Computed values

compound	symmetry	theory	result
orthorhombic intermetallic ScMoAl	No. 74	r2SCAN	magnitude of the Mo quadrupole coupling constant 4.68 MHz; highest nuclear quadrupole resonance frequency of molybdenum 1.39 MHz; Vzz(Al) 3.71 ×10²¹ V/m²; Al quadrupolar asymmetry parameter ηQ 0.78; magnitude of the Al quadrupole coupling constant 13.1 MHz; highest nuclear quadrupole resonance frequency of aluminum 3.61 MHz
tetragonal RbLi2VSe4 (rubidium lithium vanadium selenide)	No. 121	r2SCAN+rVV10	cell volume per atom 26.3 Å³ per atom
BaNiReO6	C2	HSE06	max. abs. magnetic moment per Ni atom (within atomic spheres) 0.91 Bohr magnetons
rock salt plutonium phosphide	-	r2SCAN	absolute local spin moment on Pu including SOC 4.46 Bohr magnetons; absolute local spin moment on P including SOC 0.16 Bohr magnetons; total spin moment (SOC included) 4.79 μB per formula unit
Pd5BiTe	P4/mmm	r2SCAN	worst-axis ρ0λ 15.8 ×10⁻¹⁶ Ω m²
tetragonal FeNi12Si3 (iron nickel silicide)	No. 123	r2SCAN	Vzz(Fe) 1.55 ×10²¹ V/m²; Fe quadrupolar asymmetry parameter ηQ 0.00
rhombohedral SrIrAs2 (strontium iridium arsenide)	No. 166	r2SCAN	ε″ (interband, 0.5 eV) 30; ε″ (interband, 0.75 eV) 30; ε″ (interband, 1 eV) 13; ε″ (interband, 1.25 eV) 5.9; ε″ (interband, 1.5 eV) 5.3; ε″ (interband, 2 eV) 11
Sc4NiGa	C2/c	r2SCAN	magnitude of the Ga quadrupole coupling constant 30.9 MHz; highest nuclear quadrupole resonance frequency of gallium 16.0 MHz
MgNiCuIn	F-43m	r2SCAN	G 46.0 GPa; E 121 GPa; Poisson ratio (ν) 0.31; theoretical density 7.27 g/cm^3; bulk modulus B 108 GPa; universal anisotropic index 2.7
Al(NH3)2I3	C2/m	r2SCAN+rVV10	magnitude of the N quadrupole coupling constant 1.93 MHz; highest nuclear quadrupole resonance frequency of nitrogen 1.47 MHz
monoclinic dirubidium uranium hexachloride	No. 12	HSE06	calculated minimum direct energy gap 3.28 eV
monoclinic Tl3Pb2NpS6 (thallium lead neptunium sulfide)	No. 12	r2SCAN+rVV10	cell volume per atom 27.1 Å³ per atom
orthorhombic intermetallic Y2Ag7	No. 63	r2SCAN	per-atom electron population of the occupied Y(4d) states 2.1; occupied Y 4d band centre relative to EF -2.23 eV; per-atom electron population of the occupied Ag(4d) states 9.8; occupied Ag 4d band centre relative to EF -5.05 eV
cubic calcium fluorotitanate	No. 225	r2SCAN	effective mass of electrons 7.90 m_0
NaSb3F10	P63	r2SCAN	electron density-of-states effective mass 3.4 m_0; effective DOS Nc (T = 300 K) 1.6e+20 per cm³; energy distance from the lowest conduction band to the next 0.00 eV; hole effective mass 6.8 m_0; valence-band density-of-states effective mass 9.8 m_0; effective DOS Nv (T = 300 K) 7.7e+20 per cm³
monoclinic La2YScSb4 (lanthanum yttrium scandium antimonide)	No. 10	r2SCAN+rVV10	ε″ (interband, 0.5 eV) 1.3; ε″ (interband, 0.75 eV) 6.1; ε″ (interband, 1 eV) 15; ε″ (interband, 1.25 eV) 15; ε″ (interband, 1.5 eV) 13; ε″ (interband, 2 eV) 12
L12-ordered Pt3Co	-	r2SCAN	ε″ (interband, 0.5 eV) 43; ε″ (interband, 0.75 eV) 63; ε″ (interband, 1 eV) 55; ε″ (interband, 1.25 eV) 42; ε″ (interband, 1.5 eV) 33; ε″ (interband, 2 eV) 31
C8H16Cl2N4O2	P21	r2SCAN+rVV10	calculated Eg 3.75 eV
Na3Ce3InS8	R-3m	r2SCAN+rVV10	mean Bader basin volume V_Bader of Na 9.3 Å³; mean Bader basin volume V_Bader of Ce 19.5 Å³; mean Bader basin volume V_Bader of In 15.6 Å³; mean Bader basin volume V_Bader of S 33.3 Å³
orthorhombic HfGeSe4	No. 36	r2SCAN+rVV10	hole effective mass along the c axis 0.28 m_0; hole effective mass along the b axis 0.64 m_0; a-axis hole mass mh,a 1.1 m_0
Fe5NiIr4	P4/mmm	r2SCAN	calculated Eg 0.00 eV
rhombohedral intermetallic Sc4CoPt2Zn	No. 166	r2SCAN	per-atom electron population of the occupied Sc(3d) states 1.9; occupied Sc 3d band centre relative to EF -2.36 eV; per-atom electron population of the occupied Co(3d) states 7.8; occupied Co 3d band centre relative to EF -2.14 eV; per-atom electron population of the occupied Pt(5d) states 9.0; occupied Pt 5d band centre relative to EF -3.97 eV
Bi3O4F	C2/c	r2SCAN	electron density-of-states effective mass 0.76 m_0; effective DOS Nc (T = 300 K) 1.7e+19 per cm³; energy distance from the lowest conduction band to the next 0.26 eV; hole effective mass 2.7 m_0; valence-band density-of-states effective mass 4.7 m_0; effective DOS Nv (T = 300 K) 2.6e+20 per cm³
cubic AgSeF6	No. 225	r2SCAN	total magnetic moment per atom 0.00 Bohr magnetons per atom